LaCoRhAs2 (space group P4/nmm) was studied in DFT (r2SCAN), where its interband contribution to ε2 at 3 eV equals 14 and its interband contribution to ε2 at 5 eV equals 9.9.